Computed values

formula  space group  case  functional  result
TiTaAl2  C2/m, no. 12  -  MACE-MPA-0 (machine-learned potential)  incompressibility 153 GPa
BaCdPF  P4/nmm, no. 129  +4.5% (001) biaxial strain  DFT (PBE)  E_strain 22.97 meV/atom; average in-plane stress (σ_xx + σ_yy)/2 (tensile > 0) 3.349 GPa
NbSnS4  C2/m  -  rev-vdW-DF2  average volume per atom 21.6 Å3/atom
CdSnGe2O4  I4mm, no. 107  -  DFT (LDA)  lowest optical phonon frequency at Γ (imaginary shown as negative) 48.39 cm⁻¹